First-principles data

LDA predicts that MgCuSb (#36) has a N(E) within ~0.4 eV of EF of 0.172 states/eV per atom. PBEsol gives the Au_Zn defect in Pt9CuZn2 (#123) (with 12.5% gold) a N(E) within ~0.4 eV of EF of 0.784 states/eV per atom. r2SCAN predicts that ScZnSn (#62) has a N(E) within ~0.4 eV of EF of 0.497 states/eV per atom. HSE06 gives the neutral Pd_Mo defect in MoPd5 (#65) (simulation box of 36 atoms) a N(E) within ~0.4 eV of EF of 0.606 states/eV per atom.